Calculated properties

Crystal	Symmetry	Case	Method	Vacuum work function [eV]
ThRu2B2	Fddd	(101) surface	r2SCAN meta-GGA	4.00